First-principles data

crystal; system; functional; remark; result
non-crystalline Ga2O3; "O atom (neighbours Ga at 1.88 Å (which has 4 O), Ga at 1.91 Å (3 O), Ga at 1.95 Å (4 O); 2.7 Å from the defect) at an O vacancy holding one H (charge 0; as H on metal; the missing O was bonded to 3 Ga; nearest metals Ga at 1.9 Å, Ga at 2.1 Å, Ga at 2.1 Å, Ga at 3.1 Å and Ga at 3.6 Å)"; HSE06 on r2SCAN geometries; "a learned potential made the glass; this form is never the stable one in HSE06"; "atomic s spin population ρs in the PAW sphere 0.015 electrons; p spin population ρp inside the atom's PAW sphere 0.038 electrons"
a-InGaZnO (In:Ga:Zn = 2:3:1); "In atom (neighbours O at 2.05, 2.09, 2.11, 2.15 and 2.24 Å; nearest metal Ga at 2.95 Å; 2.57 Å from the defect) at an O vacancy with one H 3.0 Å away (charge 0; as H on metal; the missing O was bonded to 2 In, 1 Ga and 1 Zn; the metals nearest to the vacant site are In at 1.9 Å, In at 2.0 Å, In at 2.6 Å, In at 2.9 Å and In at 3.4 Å)"; r2SCAN; "a learned potential made the glass; the structure isn't a minimum in HSE06; this form is never the stable one in HSE06"; "atomic s spin population ρs in the PAW sphere 0.001 electrons; p spin population ρp inside the atom's PAW sphere -0.001 electrons; d spin density integrated over the atom's PAW sphere 0.001 electrons"
InGaZnO4 (amorphous, low density, 5.53 g/cm³); "In atom (neighbours O at 2.12, 2.15 and 2.17 Å; H at 1.78 Å; nearest metal Ga at 3.34 Å; 1.78 Å from the defect) at an O vacancy with one H 2.6 Å away (charge 0; as H on metal; the missing O was bonded to 4 In; the metals nearest to the vacant site are In at 2.1 Å, In at 2.2 Å, In at 2.6 Å, In at 2.7 Å and Ga at 3.6 Å)"; LAK on r2SCAN geometries; "a learned potential made the glass; this form is never the stable one in HSE06"; "atomic s spin population ρs in the PAW sphere 0.022 electrons; p spin population ρp inside the atom's PAW sphere 0.065 electrons; d spin density integrated over the atom's PAW sphere 0.008 electrons"
a-InGaZnO (In:Ga:Zn = 2:1:1); "In atom (neighbours O at 2.08, 2.10, 2.18, 2.25, 2.30 and 2.55 Å; nearest metal Ga at 3.11 Å; 2.35 Å from the defect) at an O vacancy with one H 2.4 Å away (charge 0; as H on metal; the missing O was bonded to 1 In and 2 Ga; the metals nearest to the vacant site are In at 1.8 Å, In at 2.4 Å, Ga at 2.6 Å, Zn at 3.0 Å and Ga at 3.5 Å)"; LAK on r2SCAN geometries; "a learned potential made the glass; this form is never the stable one in HSE06"; "atomic s spin population ρs in the PAW sphere -0.002 electrons; p spin population ρp inside the atom's PAW sphere 0.000 electrons; d spin density integrated over the atom's PAW sphere 0.006 electrons"
a-InGaZnO (In:Ga:Zn = 1:3:6); "Zn atom (neighbours O at 1.90 and 1.92 Å; H at 1.75 Å; nearest metal Zn at 2.69 Å; 1.54 Å from the defect) at an O vacancy holding one H (charge 0; as H on metal; the missing O was bonded to 1 Ga and 3 Zn; nearest metals Zn at 1.5 Å, Zn at 1.9 Å, Zn at 2.3 Å, Ga at 2.5 Å and In at 3.6 Å)"; LAK on r2SCAN geometries; "a learned potential made the glass; it may ionize in a larger cell; this form is never the stable one in HSE06"; "atomic s spin population ρs in the PAW sphere 0.056 electrons; p spin population ρp inside the atom's PAW sphere 0.063 electrons; d spin density integrated over the atom's PAW sphere 0.007 electrons"
a-InGaZnO (In:Ga:Zn = 1:1:2); "Zn atom (neighbours O at 1.87, 1.90 and 2.05 Å; nearest metal In at 2.78 Å; 2.41 Å from the defect) at an O vacancy holding one H (charge 0; as H on metal; the missing O was bonded to 1 In, 1 Ga and 2 Zn; nearest metals In at 1.6 Å, Zn at 2.3 Å, Zn at 2.4 Å, Ga at 2.4 Å and Ga at 3.5 Å)"; LAK on r2SCAN geometries; "a learned potential made the glass; this form is never the stable one in HSE06"; "atomic s spin population ρs in the PAW sphere 0.021 electrons; p spin population ρp inside the atom's PAW sphere 0.039 electrons; d spin density integrated over the atom's PAW sphere 0.020 electrons"
a-InGaZnO (In:Ga:Zn = 1:1:4); "O atom (neighbours Ga at 1.85 Å (which has 4 O), Zn at 1.94 Å (4 O), In at 2.05 Å (2 O); 3.57 Å from the defect) at an O vacancy holding one H (charge 0; as H on metal; the missing O was bonded to 1 In and 2 Zn; nearest metals Zn at 1.8 Å, Zn at 1.9 Å, In at 2.5 Å, Zn at 2.8 Å and In at 3.0 Å)"; LAK on r2SCAN geometries; "a learned potential made the glass; this form is never the stable one in HSE06"; "atomic s spin population ρs in the PAW sphere 0.005 electrons; p spin population ρp inside the atom's PAW sphere 0.098 electrons"
a-Ga-Zn-O (cation ratio Ga:Zn = 1:2); "Zn atom (neighbours O at 1.93, 2.06, 2.09 and 2.14 Å; nearest metal Zn at 2.76 Å; 2.09 Å from the defect) at an O vacancy holding one H (charge 0; as H on metal; the missing O was bonded to 2 Ga and 1 Zn; nearest metals Ga at 1.7 Å, Ga at 2.0 Å, Zn at 2.1 Å, Zn at 2.5 Å and Zn at 3.4 Å)"; r2SCAN; "a learned potential made the glass; this form is never the stable one in HSE06"; "atomic s spin population ρs in the PAW sphere 0.023 electrons; p spin population ρp inside the atom's PAW sphere 0.030 electrons; d spin density integrated over the atom's PAW sphere 0.017 electrons"